We ran AM05 on monoclinic AlCuSSe (space group Pc, no. 7) (P1 ordering, 50% unlike pairs) (remark: doubtful: it includes the strain energy of another functional's geometry) and found that its energy relative to the ordered I212121 structure is -1.879 meV/atom.
We ran PBEsol on rhombohedral magnesium metastannate (MgSnO₃) (space group R32, no. 155) and found that its cell volume per atom is 11.3 Å^3/atom.
We ran HSE06 on rhombohedral Sr₄Te₃ (space group R-3m, no. 166) (-2.4% uniaxial deformation along [1-100]) and found that its cell volume per atom is 40.8 Å^3/atom.
When trigonal MnRh₃Sc₂ (space group P-3m1, no. 164) is calculated with mBEEF, the D(E) averaged from about 0.2 eV below to about 0.2 eV above EF is 0.300 states/eV per atom, the spin polarisation near the Fermi level is -4.35 % and the largest on-site spin moment is 4.135 Bohr magnetons.